Computed values

Within HSE06@PBE, a Se-on-Br substitution (Se(Br)) (site 3 of 3) in K2SnBr6 (P21/c) (8.33% Se-doped) (remark: doubtful: the cells may differ in a second way, such as a distortion that only some of them made, so their differences needn't come from the stated change) is found to have a computed largest Eg near the Fermi energy of 2.116 eV and a computed energy of the lowest unoccupied state relative to the highest occupied state of 1.488 eV.